{"compound": "rhombohedral KNbO3", "method": "HSE06", "calculated electronic band gap [eV]": 3.6}